Q: What does PBEsol give for Ga2NAs(11-20) (space group P3m1) (3.6 Å thin film)?
A: The mean nearest-neighbor separation is 1.979 angstrom, the slab thickness between the outermost nuclei is 2.891 angstrom and the smallest interatomic separation is 1.839 angstrom.

Q: What does r2SCAN give for the (10-10) surface of AuInO2 (space group R-3m) (5.7 Å film)?
A: The mean nearest-neighbor separation is 2.021 angstrom, the slab thickness between the outermost nuclei is 5.292 angstrom and the smallest interatomic separation is 1.915 angstrom.

Q: What does rev-vdW-DF2 give for an atomically thin sheet of rhombohedral graphite (carbon) (space group R-3m) (2-layer-thick film)?
A: The mean nearest-neighbor separation is 1.423 angstrom, the separation of the outermost nuclei along the surface normal is 3.341 angstrom and the avg. interlayer spacing is 3.341 angstrom.

Q: What does r2SCAN give for NbTiCN(0 1 0) (space group C2/m) (7.7 Å thin film)?
A: The mean nearest-neighbor separation is 2.076 angstrom, the slab thickness between the outermost nuclei is 6.188 angstrom and the smallest interatomic separation is 2.005 angstrom.

Q: What does PBE+D3(BJ) give for a sheet of rhombohedral Sb2Se3 (space group R-3m) (3 layers)?
A: The mean nearest-neighbor separation is 2.831 angstrom, the separation of the outermost nuclei along the surface normal is 25.64 angstrom and the avg. interlayer spacing is 9.387 angstrom.

Q: What does PBE give for the (11-20) surface of YTe (space group P63/mmc) (10.6 Å film)?
A: The mean nearest-neighbor separation is 3.016 angstrom, the slab thickness between the outermost nuclei is 8.781 angstrom and the smallest interatomic separation is 2.950 angstrom.

Q: What does PBEsol give for L12 Pt3Ti(1 1 1) (space group Pm-3m) (11.3 Å thin film)?
A: The mean nearest-neighbor separation is 2.662 angstrom, the slab thickness between the outermost nuclei is 8.988 angstrom and the smallest interatomic separation is 2.601 angstrom.

Q: What does PBEsol give for NiPtGeSi(1 0 0) (space group Pmn21) (7.1 Å thin film)?
A: The mean nearest-neighbor separation is 2.335 angstrom, the slab thickness between the outermost nuclei is 5.432 angstrom and the smallest interatomic separation is 2.260 angstrom.

Task: estimate the PBEsol result for AlGa2P2As(11-20) (space group P3m1) (7.8 Å thin film).
Answer: mean nearest-neighbor separation 2.350 angstrom, slab thickness between the outermost nuclei 6.573 angstrom and smallest interatomic separation 2.318 angstrom

Q: What does PBEsol give for Ti2FeP2Cl2(0 1 0) (space group Cm) (8.2 Å thin film) (remark: doubtful)?
A: The mean nearest-neighbor separation is 2.256 angstrom, the slab thickness between the outermost nuclei is 7.825 angstrom and the smallest interatomic separation is 2.094 angstrom.

Q: What does PBEsol give for NbTaAsP(1 0 0) (space group Imm2) (8.4 Å thin film)?
A: The mean nearest-neighbor separation is 2.482 angstrom, the slab thickness between the outermost nuclei is 6.995 angstrom and the smallest interatomic separation is 2.352 angstrom.

Q: What does PBE give for the (110) surface of Ru (space group Fm-3m) (9.4 Å film)?
A: The mean nearest-neighbor separation is 2.590 angstrom, the slab thickness between the outermost nuclei is 7.813 angstrom and the smallest interatomic separation is 2.554 angstrom.

Q: What does r2SCAN give for ordered Sc0.8In0.2N(0 1 0) (space group Immm) (9.0 Å thin film)?
A: The mean nearest-neighbor separation is 2.217 angstrom, the slab thickness between the outermost nuclei is 6.889 angstrom and the smallest interatomic separation is 2.182 angstrom.

Task: estimate the PBE result for a (0 0 1) slab of nickel monoaluminide (NiAl) (space group Pmmn) (20.4 Å thin film).
Answer: mean nearest-neighbor separation 2.457 angstrom, slab thickness between the outermost nuclei 18.64 angstrom and smallest interatomic separation 2.440 angstrom

Q: What does PBEsol give for a (11-20) slab of ordered In0.5Al0.5N (~8 Å thick, indexed on the ordered crystal's axes, outermost In replaced by Sc)?
A: The mean nearest-neighbor separation is 1.918 angstrom, the separation of the outermost nuclei along the surface normal is 6.828 angstrom and the first-neighbor distance from a substitutional site to the film's host atoms is 1.990 angstrom.

Q: What does PBEsol give for anti-CdI2-type disilver monofluoride(11-20) (4.4 Å thin film)?
A: The mean nearest-neighbor separation is 2.392 angstrom, the slab thickness between the outermost nuclei is 3.078 angstrom and the smallest interatomic separation is 2.329 angstrom.

Q: What does PBEsol give for Mo2W2Nb(0 1 0) (space group Fmmm) (4.5 Å thin film)?
A: The mean nearest-neighbor separation is 2.559 angstrom, the slab thickness between the outermost nuclei is 2.398 angstrom and the smallest interatomic separation is 2.486 angstrom.

Task: estimate the PBEsol result for a (11-20) slab of greenockite (cadmium monosulfide) (8.2 Å thin film).
Answer: mean nearest-neighbor separation 2.470 angstrom, slab thickness between the outermost nuclei 6.528 angstrom and smallest interatomic separation 2.444 angstrom

Q: What does PBE give for the (10-10) surface of delta-AuSn (space group P63/mmc) (7.6 Å film)?
A: The mean nearest-neighbor separation is 2.832 angstrom, the slab thickness between the outermost nuclei is 5.877 angstrom and the smallest interatomic separation is 2.825 angstrom.

Q: What does LDA give for the (110) surface of MgO (space group Fm-3m) (8.8 Å film)?
A: The mean nearest-neighbor separation is 2.015 angstrom, the slab thickness between the outermost nuclei is 7.272 angstrom and the smallest interatomic separation is 1.987 angstrom.

Q: What does PBEsol give for the (110) surface of Ta2Nb3CN4 (space group I4/mmm) (6.6 Å film)?
A: The mean nearest-neighbor separation is 2.112 angstrom, the slab thickness between the outermost nuclei is 4.758 angstrom and the smallest interatomic separation is 2.021 angstrom.

Task: estimate the PBE result for the (100) surface of WMo (space group Cmmm) (6.3 Å film).
Answer: mean nearest-neighbor separation 2.610 angstrom, slab thickness between the outermost nuclei 4.438 angstrom and smallest interatomic separation 2.607 angstrom

Task: estimate the PBEsol result for body-centered cubic columbium(1 1 1) (17.9 Å thin film).
Answer: mean nearest-neighbor separation 2.740 angstrom, slab thickness between the outermost nuclei 16.30 angstrom and smallest interatomic separation 2.552 angstrom

Q: What does PBE give for ordered Ga0.6Al0.4As(11-20) (space group R3m) (8.1 Å thin film)?
A: The mean nearest-neighbor separation is 2.471 angstrom, the slab thickness between the outermost nuclei is 6.647 angstrom and the smallest interatomic separation is 2.450 angstrom.

Q: What does PBE+D3(BJ) give for an atomically thin sheet of cadmium diiodide (CdI2) (space group R-3m) (1-layer slab)?
A: The mean nearest-neighbor separation is 3.006 angstrom, the separation of the outermost nuclei along the surface normal is 3.484 angstrom and the unit cell dimension a is 4.242 angstrom.

Task: estimate the PBE result for the (100) surface of CoAuSi2 (space group Pmn21) (7.0 Å film).
Answer: mean nearest-neighbor separation 2.292 angstrom, slab thickness between the outermost nuclei 5.875 angstrom and smallest interatomic separation 2.182 angstrom

Task: estimate the PBEsol result for NiPdSi2(1 0 0) (space group P21) (9.0 Å thin film).
Answer: mean nearest-neighbor separation 2.351 angstrom, slab thickness between the outermost nuclei 8.072 angstrom and smallest interatomic separation 2.308 angstrom

Task: estimate the PBEsol result for PtReS2Te2(1 1 0) (space group Imm2) (10.2 Å thin film).
Answer: mean nearest-neighbor separation 2.418 angstrom, slab thickness between the outermost nuclei 7.498 angstrom and smallest interatomic separation 2.223 angstrom

Q: What does PBE give for the (001) surface of rock-salt TiN (space group Fm-3m) (6.4 Å film)?
A: The mean nearest-neighbor separation is 2.062 angstrom, the slab thickness between the outermost nuclei is 4.393 angstrom and the smallest interatomic separation is 1.993 angstrom.

Task: estimate the PBEsol result for Zn3HgCdS5(11-20) (space group R3m) (3.9 Å thin film).
Answer: mean nearest-neighbor separation 2.300 angstrom, slab thickness between the outermost nuclei 2.625 angstrom and smallest interatomic separation 2.236 angstrom

Task: estimate the PBE result for ordered Sn0.5Si0.5C(1 1 0) (space group I-42d) (10.1 Å thin film).
Answer: mean nearest-neighbor separation 1.937 angstrom, slab thickness between the outermost nuclei 8.848 angstrom and smallest interatomic separation 1.798 angstrom

Task: estimate the PBEsol result for a (110) film of PbSe (about 9 Å thick, with Mg for the outermost Pb).
Answer: mean nearest-neighbor separation 2.684 angstrom, separation of the outermost nuclei along the surface normal 6.417 angstrom and first-neighbor distance from a substitutional site to the film's host atoms 2.519 angstrom